First-principles data

Q: What does r2SCAN give for a Co substitutional on Ga in gallium arsenide (GaAs) (charge state -1, 3 unpaired electrons)?
A: The Co–As interatomic distance (4 closest As neighbours) is 2.38 Å and the k_stretch(Co–As) for the 4 nearest As atoms is 5.7 eV/Å².

Q: What does PBEsol give for a Co substitutional on B in cubic boron arsenide (F4̄3m) (charge state -1, 3 unpaired electrons) (remark: its small supercell probably lowers the symmetry; from a small supercell, whose images affect the defect strongly)?
A: The Co–As interatomic distance (4 closest As neighbours) is 2.20 Å and the k_stretch(Co–As) for the 4 nearest As atoms is 12.1 eV/Å².